Q: What does TM give for tetragonal ReFe4 (I4/mmm)?
A: The net moment is 1.82 μB/atom.

Task: estimate the B1WC result for CoSiO3 (Pmma).
Answer: net moment 0.60 μB/atom

Q: What does BLYP+SOC give for tetragonal Sr2NiO2F2 (I4/mmm)?
A: The net moment is 0.10 μB/atom.

Task: estimate the r²SCAN result for Ba2RuZnO6 (Fm-3m) (+2% uniaxial strain along [111]) (remark: not the ground state).
Answer: net moment 0.20 μB/atom

Task: estimate the HISS result for orthorhombic Co3RhFe2Ga2 (Fmmm).
Answer: net moment 1.39 μB/atom

Q: What does r2SCAN+rVV10 give for MnCo2Zn4 (R-3m)?
A: The net moment is 0.87 μB/atom.

Q: What does HSE06 give for ZrMn2As2 (I4/mmm)?
A: The net moment is 1.52 μB/atom.

Q: What does HSE06 give for Ru2Si (P-62m) (on the lattice of Pd2Si)?
A: The net moment is 0.31 μB/atom.

Task: estimate the r²SCAN result for Mg2Sc2Co (I4/mmm).
Answer: net moment 0.22 μB/atom

Task: estimate the PBEsol+SOC result for rutile vanadium dioxide.
Answer: net moment 0.33 μB/atom

Q: What does LDA give for monoclinic nickel phosphorus triselenide (C2/m) ((001)-plane biaxial strain: +2.4%) (remark: not the ground state)?
A: The net moment is 0.19 μB/atom.

Task: estimate the LDA result for MnCN2 (P-6m2).
Answer: net moment 0.00 μB/atom